DFT results

## Al4 Gd4 O11(001) surface in Pm, #6, 2 O termination above Gd and Al₂O and, on the other side, 2 O termination above Gd, Al₂O and O
DFT (r2SCAN) results
averaged surface energy E_surf: 1.53 J/m^2
energy of the lowest unoccupied surface state below the CBM: 0.60 eV
average tensile surface stress (τ_11 + τ_22)/2: 1.7 N/m

## Ag1 Al2 Cu1 Se4(001) surface in I-42m, #121, Ag (out of AgCu) termination above 2 Se and, on the other side, Cu (out of AgCu) termination above 2 Se
DFT (r2SCAN) results
averaged surface energy E_surf: 0.33 J/m^2
average tensile surface stress (τ_11 + τ_22)/2: -0.2 N/m